Calculated properties

ordered Cd0.5Zn0.5Se (P3m1), (11-20) surface plane, outermost layer CdZnSe2, subsurface CdZnSe2, from the bulk band edges
functional: hybrid DFT (HSE06)
ionization potential (IP): 6.1 eV

ordered MgSiAs1.5P0.5 (C2), (30-1) surface plane, outermost layer As, subsurface Mg2Si2AsP, from the bulk band edges
functional: hybrid DFT (HSE06)
ionization potential (IP): 5.7 eV

BeCu2S4Si (I-42m), (101) surface plane, outermost layer half a layer of Be, subsurface S, from the bulk band edges
functional: DFT (r2SCAN)
ionization potential (IP): 5.7 eV

ordered Sr3.5Ca0.5PtO6 (R32), (02-21) surface plane, outermost layer O, subsurface Sr2O (out of Sr2O2) and O, from the bulk band edges
functional: hybrid DFT (HSE06)
ionization potential (IP): 4.7 eV

LuO9Ta3 (P21/m), (10-2) surface plane, outermost layer 2 O, subsurface 2 O and O, from the bulk band edges
functional: hybrid DFT (HSE06)
ionization potential (IP): 8.7 eV

BaZnMo2O8 (P-3m1), (10-10) surface, ending in O (out of MoO2) over MoO (out of MoO2) and 2 O, from the bulk band edges
functional: hybrid DFT (HSE06)
ionization potential (IP): 9.8 eV

calcite-type BO3V (R-3c), (10-11) surface plane, outermost layer half a layer of BO, subsurface O, from the bulk band edges
functional: hybrid DFT (HSE06)
ionization potential (IP): 7.2 eV

CuAu-I ordered InGaAs2 (P-4m2), (001) surface, ending in half a plane of In over As, from the bulk band edges
functional: hybrid DFT (HSE06)
ionization potential (IP): 4.6 eV

LaO8P2Sc (P-3m1), (01-12) surface plane, outermost layer 2 O, subsurface O, from the bulk band edges
functional: DFT (r2SCAN)
ionization potential (IP): 8.0 eV

NbVF6 (P-1), (011) surface, ending in F over 2 F, from the bulk band edges
functional: hybrid DFT (HSE06)
ionization potential (IP): 5.7 eV

In2Mo3O12 (Pbcn), (010) surface plane, outermost layer 4 O, subsurface Mo and 2 Mo, from the bulk band edges
functional: hybrid DFT (HSE06)
ionization potential (IP): 10.9 eV

mullite-type Bi2Ga4O9, (001) surface plane, outermost layer half a layer of Bi2O2, subsurface 2 O, from the bulk band edges
functional: DFT (r2SCAN)
ionization potential (IP): 5.4 eV

Tl2Fe3S4 (Ibam), (110) surface, ending in Fe over 2 S, Tl and Fe, from the bulk band edges
functional: DFT (r2SCAN)
ionization potential (IP): 4.8 eV

C5H6N3NaO7 (P21/m), (011) surface, ending in half a plane of H over O, half a plane of H and Na, from the bulk band edges
functional: hybrid DFT (HSE06)
ionization potential (IP): 6.7 eV

CdGeN2 (Pna21), (010) surface plane, outermost layer N, subsurface CdGe, from the bulk band edges
functional: DFT (r2SCAN)
ionization potential (IP): 6.1 eV

Al3B4O12Pr (C2/c), (001) surface plane, outermost layer O, subsurface O and Al, from the bulk band edges
functional: DFT (r2SCAN)
remark: 4f levels left out
ionization potential (IP): 7.8 eV